DFT results

[BEEF-vdW] Pt2SnS2Se4 [Cm], neutral Sn-on-Pt antisite defect (Sn_Pt) (next to 6 Se), 36-atom supercell, elemental reference states (remark: doubtful: it includes the strain energy of another functional's geometry): energy of formation = 0.26 eV
[HSE] zinc metasilicate (ZnSiO3) [Ibam], substitutional Ga impurity at the Si site (Ga_Si), 1 out of 8: calculated largest spacing between adjacent energy levels near the Fermi level = 3.542 eV, calculated HOMO-LUMO gap = 1.667 eV, net spin magnetic moment per cell = 1 Bohr magnetons, maximum local spin moment = 0.456 Bohr magnetons
[r²SCAN+SOC] AlTi2N [P63/mmc], substitutional Pt impurity at the Al site (Pt_Al), dopant: Pt, 5.56%: density of states within about 0.4 eV of the Fermi energy = 0.435 states/eV per atom
[r²SCAN] (0 0 1)-oriented PdFeSb4 surface [P21/c], 6.4 Å thick: net magnetization = 0.35 Bohr magnetons per atom
[DD-r²SCANH] SnGeSe4 [Pc], neutral Se-on-Sn antisite defect (Se_Sn), periodic cell with 36 atoms: calculated largest spacing between adjacent energy levels near the Fermi level = 2.204 eV, calculated HOMO-LUMO gap = 2.204 eV
[GGA-PBEsol] FrRhF6 [R-3], S substituting for F, 1 in 18 (remark: doubtful: the cell isn't fully relaxed): substitution energy E_sub = 2.93 eV
[r²SCAN] Cd2Hg3SeTe4 [C2]: mean atomic volume = 34.1 Å³/atom
[HSE] (0 1 0)-oriented Zn4HgS4Se surface [Imm2], 7.8 Å thick: ionisation energy = 6.23 eV
[HISS] elemental silicon (Si) [P21/m], (0 0 1) facet, d_slab = 15.7 Å, hydrogen termination: calculated min. direct gap = 1.173 eV; vs experiment: bulk Si (phase not stated): smallest direct gap 3.4 eV (4.2 K, at Γ point)
[PBEsol+DMFT] Ca2Ni3P4 [P-4m2], Co substituting for Ni (site 1 of 3), 1 in 12: largest screened d-shell local moment in the paramagnetic phase = 0.297 Bohr magnetons, max. d-shell μ_inst = 1.394 Bohr magnetons
[PET-OMat-S (machine-learned potential)] Zr3VCo2 [Fmm2]: mean atomic volume = 16.9 Å³/atom
[HSE] Co4Fe4Si3Ge [Pm]: formation energy per atom = -0.22 eV atom⁻¹
[HSE] Zn2HfSc, (110) surface slab, thickness ~9 Å, Ag replacing the outermost Hf atoms: density of states within about 0.2 eV of the Fermi energy = 0.477 states/eV per atom
[MACE-MPA-0 (machine-learned potential)] Zn2Mg2Se3Te [Cm] (remark: without LO-TO splitting): ω_max(Γ) = 274 1/cm
[HSE] (1 0 0)-oriented CoLaSb2 surface [P4/nmm], 6.5 Å thick (remark: doubtful): density of states within about 0.2 eV of the Fermi energy = 0.228 states/eV per atom, spin polarization near the Fermi level = -6.75 %
[r²SCAN] NiIrCr, (010) surface slab, ~8 Å thick, indexed on the ordered crystal's axes: density of states within about 0.2 eV of the Fermi energy = 0.946 states/eV per atom
[PBEsol+DMFT] VNbTaN3 [P3m1], substitutional C impurity at the N site (C_N) (next to 3 Nb and 3 Ta), dopant: C, 8.33%: largest screened d-shell local moment in the paramagnetic phase = 0.102 Bohr magnetons, max. d-shell μ_inst = 1.685 Bohr magnetons
[r²SCAN+rVV10] ReVW2S8 [Pmm2]: calculated largest spacing between adjacent energy levels near the Fermi level = 0.590 eV, calculated HOMO-LUMO gap = 0.590 eV
[HSE06+D3(BJ)] Ta2Hf3S3Se7 [P3m1], neutral S monovacancy (V_S) (site 1 of 3), 45-atom supercell, elemental reference states (remark: doubtful: it includes the strain energy of another functional's geometry): energy of formation = 3.27 eV
[r²SCAN] Cu5PtCo2 [Cmmm], neutral C interstitial (C_i), 32-atom supercell, elemental reference states: energy of formation = 1.24 eV
[HISS] (1 1 0)-oriented Ag5La4Sr surface [P4/mmm], 10.7 Å thick (remark: doubtful: the cells may differ in a second way, such as a distortion that only some of them made, so their differences needn't come from the stated change): vacuum work function = 2.85 eV
[r²SCAN+rVV10] (11-20)-oriented Al3Ni2CoRu2 surface [R3m], 4.1 Å thick: density of states within about 0.2 eV of the Fermi energy = 0.563 states/eV per atom, spin polarization near the Fermi level = -22.24 %, maximum local spin moment = 2.140 Bohr magnetons
[mBEEF] ZrHf3C4 [Pm-3m]: density of states within about 0.4 eV of the Fermi energy = 0.125 states/eV per atom
[r²SCAN] K3NO3 [I4cm], substitutional S impurity at the O site (S_O) (6-fold site), 1 out of 12 (remark: doubtful): substitution energy E_sub = 0.48 eV
[rVV10] HgB2C8N8 [P-3m1]: calculated largest spacing between adjacent energy levels near the Fermi level = 4.471 eV, calculated HOMO-LUMO gap = 4.471 eV
[r²SCAN] NbRbI6 [R-3]: bulk modulus B0 = 9 GPa
[r²SCAN] CuAgCo2 [R-3m]: lattice parameter a = 2.595 Å, c = 26.49 Å, volumetric mass density = 9.328 g/cm³, nearest-neighbor distance averaged over all atoms = 2.562 Å, minimum atomic pair distance r_min = 2.550 Å
[optB88-vdW] TiMoAlN [P63mc], Sb substituting for Mo, 1 in 8 (remark: doubtful: it includes the strain energy of another functional's geometry): substitution energy E_sub = 3.62 eV
[HSE] NiCo2TiSi2 [Pmn21], neutral Ni-on-Ti antisite defect (Ni_Ti), periodic cell with 24 atoms: density of states within about 0.4 eV of the Fermi energy = 0.394 states/eV per atom
[GGA-PBEsol] (1 1 0)-oriented Ni4PdFe surface [C2/m], 12.8 Å thick: nearest-neighbor distance averaged over all atoms = 2.425 Å, film thickness t from the outermost nuclear positions = 11.46 Å, minimum atomic pair distance r_min = 2.366 Å
[GGA-PBEsol] Pd3Se2 [Cmcm], Cl substituting for Se (8-fold site), 1 in 12: density of states within about 0.4 eV of the Fermi energy = 0.575 states/eV per atom
[GGA-PBEsol] Pd2YSb, (11-20) surface slab, approximately 11 Å thick, indexed in the ordered unit cell, with Au on the outermost Pd sites: density of states within about 0.2 eV of the Fermi energy = 0.570 states/eV per atom